DFT results

[r2SCAN+D3(BJ)] tetragonal VSi₂ (I4/mmm), in the unit cell of VGe₂: density of states N(E) averaged over approximately EF ± 0.2 eV = 0.431 states/eV per atom, Fermi velocity averaged over the Fermi surface = 4.973 10⁵ m/s
[AM05] tetragonal Fe₄LaCaSi₄ (P4/mmm), in the unit cell of CaLaFe₄Ge₄: density of states N(E) averaged over approximately EF ± 0.2 eV = 0.926 states/eV per atom
[r2SCAN] orthorhombic Ni₃Co₄Pt (Pmm2), biaxially strained by -1% in the (010) plane: density of states N(E) averaged over approximately EF ± 0.2 eV = 0.893 states/eV per atom, electron spin polarization in an energy window around EF = -69.04 %, largest single-site spin moment (m_max) = 1.964 μ_B
[PBEsol] orthorhombic Sc₄P₃S (Cmmm), biaxially strained by +1.6% in the (100) plane: density of states N(E) averaged over approximately EF ± 0.2 eV = 0.220 states/eV per atom, strain energy = 5.867 meV per atom, avg. in-plane stress (+ = tension) = 3.293 GPa
[TM] tetragonal ordered Pd₄Te₀.₅S₀.₅ (P4̄), [110]–[001] shear strain: +1.5%: density of states N(E) averaged over approximately EF ± 0.2 eV = 0.490 states/eV per atom
[MS1] rhombohedral ordered Sn₀.₅Si₀.₁₂₅Ge₀.₃₇₅ (R3m): density of states N(E) averaged over approximately EF ± 0.2 eV = 0.103 states/eV per atom
[r2SCAN] WPt4Ag3 (I4/mmm): density of states N(E) averaged over approximately EF ± 0.2 eV = 0.469 states/eV per atom
[WC] tetragonal Ni₃FeCo₂ (P4/mmm): density of states N(E) averaged over approximately EF ± 0.2 eV = 0.997 states/eV per atom, electron spin polarization in an energy window around EF = -64.13 %, largest single-site spin moment (m_max) = 2.493 μ_B
[HSE06] hexagonal Al₃Ag (P6₃/mmc), in the unit cell of RuAl₃: density of states N(E) averaged over approximately EF ± 0.2 eV = 0.366 states/eV per atom
[HSE06] orthorhombic CoHf₅ (Cmmm), in the unit cell of Nb₅Co: density of states N(E) averaged over approximately EF ± 0.2 eV = 0.673 states/eV per atom
[r2SCAN] tetragonal Cu₂AlYO₂Se₂ (P4mm): density of states N(E) averaged over approximately EF ± 0.2 eV = 0.051 states/eV per atom
[TM] monoclinic RuRbS₂ (C2/c), pressurized to 4.5 GPa (remark: doubtful: the average over energy may be far from the value at the Fermi level itself, and can even change the other way): density of states N(E) averaged over approximately EF ± 0.2 eV = 0.598 states/eV per atom